First-principles data

GaN (0001) slab carrying 0.75 F per top Ga, ligand transfer F* + TiCl4 → Cl* + TiFCl3, which hands Cl to a top Ga atom (originally bonded to 3 N and 3 F), 1.40 nm² surface cell by r²SCAN+rVV10 (remark: this method missed its lab check on barriers; a higher saddle may lie on the way; a lower path may exist; a more strongly bound state lies off this path; other bonds change too; the polar slab has an unscreened field; the saddle may be that of another motion) => overall barrier (largest rise from any state to a later one, desorption included) 2.03 eV
(101) face of α-cristobalite (SiO2) bearing 4.9 single silanols (≡Si–OH) per square nanometre, reaction O-H* + BEt3 → O-BEt2* + C2H6 (first ligand exchange), 1.63 nm² supercell by r²SCAN+rVV10 (remark: not checked against measurements) => adsorption energy before reaction (negative if bound) -0.57 eV, reaction energy (from the separated reactants to the separated products) -1.62 eV, reaction energy (from the separated reactants to the separated products, at the best site found) -1.69 eV, reaction energy (from the separated reactants to the adsorbed products, before desorption) -1.92 eV, desorption energy of the gaseous product 0.30 eV
tetragonal GeO2, Cr-for-Ge substitution, ground-state structure at each charge state q by HSE06 (remark: not checked against measurements) => relaxation volume (charge +1, Fermi level at the valence band top) -0.3 Å³, relaxation volume (charge +1, Fermi level at the conduction band bottom) 8.1 Å³
monoclinic HfO2 in #14, In–F defect pair (In_Hf–F_O), 3-fold Hf-coordinated O site, mean distance 2.08 Å, total magnetic moment 1 μB for q = +1 and 0 μB for q = 0 by DD-r²SCAN (remark: from an extrapolated curve; such values missed their lab check) => relaxation energy (charge +1, from the geometry of charge 0) 1.14 eV, Huang Rhys factor (charge +1, from the geometry of charge 0) 35
MoCl4* + H* → MoCl3* + HCl* on Si-terminated Mo5Si3(110) by harmonic transition-state theory on rev-vdW-DF2 (remark: this method missed its lab check on barriers; the barrier may be far too high, as the path may not begin at the reactant's lowest pose; the path may not begin at the reactant's pose; only an estimate, as no saddle converged; further bonds break past the saddle) => log10 of the backward rate constant in s⁻¹ (300 °C, per site at unit coverages) -1.2
monoclinic ZrO2 in #14, Ta–Hf defect pair (Ta_Zr–Hf_Zr), charge 0, spin 1/2, about C1 symmetry, nucleus: Zr with 7 O at 2.05 to 2.29 Å, 3.44 Å from the atom with the most spin by PBEsol on HSE06 geometries (remark: not checked against measurements) => quadrupole coupling eQVzz/h of ⁹¹Zr -21.5 MHz
MoCl5 adsorbed on bare rutile TiO2(110), coverage 0.87 per nm², intact by r²SCAN+rVV10 (remark: not checked against measurements; depends on the slab's thickness; at best metastable, as a reacted form is lower in r2SCAN+rVV10) => adsorption energy (negative if bound) -1.02 eV
Ta substituting for Al at the (211) twin boundary in θ-CuAl2, one solute per 0.74 nm² of GB, occupying the Al site that is most compressed by r2SCAN (remark: not checked against measurements) => segregation energy from a substitutional site in bulk CuAl2 (negative if bound) 0.12 eV
an O vacancy near the interface of amorphous La2O3 on amorphous HfO2, 4.1 Å into the amorphous HfO2 from interface 2, at a site bonded to 3 Hf by r2SCAN (remark: one site in one model; a metastable level in HSE06; the glass itself may hold the carrier; the same calculation in HSE06 missed its lab check) => transition level above valence band of amorphous La2O3 (0/-1) 3.48 eV, transition level above valence band of amorphous La2O3 (-1/-2) 3.47 eV
MoCl5 on tetragonal MoSi2(112), Si-terminated, precovered with CH3 (6.5 nm⁻²), surface cell area 1.24 nm² by optB88-vdW//rev-vdW-DF2 (remark: the layer has a lower arrangement that the search missed; may include a further rebuilding of the surface; a rough estimate, and no saddle; the path's top lies elsewhere) => energy to press the molecule through the layer, relative to the gas 0.25 eV
decomposition of adsorbed CHC(O)CO to adsorbed CHCO and adsorbed CO on the Ir(100) surface by harmonic transition-state theory on optB88-vdW//rev-vdW-DF2 (remark: the same calculation in rev-vdW-DF2 missed its lab check on barriers) => log10 of the forward rate constant in s⁻¹ (200 °C) 12.3, log10 of the forward rate constant in s⁻¹ (300 °C) 12.4, log10 of the forward rate constant in s⁻¹ (400 °C) 12.5, log10 of the backward rate constant in s⁻¹ (300 °C, per site at unit coverages) -1.9
BiSbTe3 in P2/m, Pb on Sb's site, an ordered alloy by DD-RSH-CAM + a hydrogenic model with r²SCAN's band mass (remark: an unsure finite-size correction; spin-orbit coupling matters here, and is left out; this method missed its lab check) => transition level above valence band (0/-1) 0.00 eV, transition level below conduction band (0/-1) 0.47 eV